| compound | symmetry | system | method | remark | (+/-) charge transition level above the VBM [eV] | (+/-) charge transition level below the CBM [eV] |
|---|---|---|---|---|---|---|
| HfO2 | Pca21 | interstitial H | HSE06 | a lower state may be missing; the host's gap may be too narrow | 4.05 | 2.03 |